Calculated properties

Q: What does r2SCAN+U give for Ca3Co(SeO3)4 [I4_1/a]?
A: The minimum selenium–oxygen bond distance d_min is 1.69 Å, the minimum cobalt–oxygen bond distance d_min is 1.98 Å and the minimum calcium–oxygen bond distance d_min is 2.32 Å.

Q: What does DFT-r2SCAN give for Ba5Gd8Zn4O21 [I4/m]?
A: The minimum zinc–oxygen bond distance d_min is 1.98 Å, the minimum gadolinium–oxygen bond distance d_min is 2.32 Å and the minimum barium–oxygen bond distance d_min is 2.66 Å.

Q: What does DFT-r2SCAN give for Mg2TaPt3Sb3 [Cc]?
A: The minimum tantalum–platinum bond distance d_min is 2.59 Å, the minimum platinum–antimony bond distance d_min is 2.70 Å and the minimum magnesium–platinum bond distance d_min is 2.75 Å.

Q: What does DFT-r2SCAN give for Y4ScS7 [Cm]?
A: The minimum scandium–sulfur bond distance d_min is 2.56 Å and the minimum yttrium–sulfur bond distance d_min is 2.68 Å.